According to PBEsol, a Ga-for-Pb substitution (GaPb) in rhombohedral CsPbBr3 (cesium lead bromide) [#167] (site fraction 1/6) (remark: doubtful: the moment doesn't fit the electron count, so bands are partly filled on this k-mesh) has a total magnetization of the cell of 0.556 μ_B and a largest on-site spin moment of 0.161 μ_B.
According to HSE06, a Cd-for-Mg substitution (CdMg) in tetragonal Mg2Rh5ZnB2 [#127] (site fraction 1/8) has a density of electronic states g(E) within roughly 0.4 eV on either side of the Fermi level of 0.252 states/eV per atom.
According to r2SCAN+rVV10, the (100) facet of tetragonal La2Ni2Sn [#127] (7.5 Å thin film) has a work function of 2.56 eV.
According to PBEsol, a neutral vacancy on the La sublattice (VLa) in tetragonal Mg8LaAg4 [#139] (calculated in a cell of 52 atoms) has a density of electronic states g(E) within roughly 0.4 eV on either side of the Fermi level of 0.503 states/eV per atom.